According to transition-state theory on rev-vdW-DF2//r2SCAN+rVV10, the reaction O-H* + MoCl5 → O-MoCl4* + HCl at a full inhibitor layer of 1-octanethiol (bound by OctSH + OH* → C8H17S* + H2O; 4.5 per nm²) on OH-terminated amorphous Al2O3 (7.2 OH nm⁻²) (supercell area 1.11 nm², p_gas = 10 Pa) (remark: not checked against measurements; a higher saddle may lie on the way; from a constrained structure, not a true saddle; one patch of a glass that a learned potential made; the slab has a lower form; with estimated vibrations) has a common logarithm of the forward reaction rate coefficient (per second, from the adsorbed state) at 400 °C of -9.1.
At the LAK on r2SCAN+rVV10 geometries level, 2H-stacked MoSe2 (P63/mmc) in which arsenic substitutes for 1.56% of the selenium atoms (impurity density 5.0×10²⁰ cm⁻³) (bulk layered compound, periodic impurities in the neutral charge state, lattice vectors from r2SCAN+rVV10 before doping, SOC off) (remark: not checked against measurements) shows an energy of the conduction valley at 0.25 of the way from K to H relative to the band edge (undoped host) of 0.172 eV, a change on doping in the energy of the conduction valley at 0.25 of the way from K to H relative to the band edge of -0.001 eV, a depth of the valence valley at K below the valence band edge (undoped host) of 0.315 eV and a change on doping in the depth of the valence valley at K below the valence band edge of -0.025 eV.
At the DFT (r2SCAN) level, a Ga atom (bonded to 5 O; 2.50 Å from the defect) at an O vacancy holding two H (charge +2; as one H on metal and a hydroxyl; the missing O was bonded to 2 In and 1 Ga; nearest metals Ga at 1.8 Å, In at 2.1 Å, In at 3.0 Å, Ga at 3.7 Å and Ga at 3.7 Å) in amorphous InGaZnO4 (remark: such values missed their lab check; a learned potential made the glass) shows a ⁷¹Ga quadrupolar coupling constant C_Q of -3.3 MHz and a quadrupole asymmetry parameter η of 0.50.
According to B2GP-PLYP-D3(BJ)//ωB97X-D3(BJ), the gas-phase ion-pair formation e⁻ + Ga(NMe2)2 → Ga(NMe2)⁺ + NMe2⁻ + e⁻ (remark: not checked against measurements) has a thermochemical threshold at 0 K of 8.04 eV.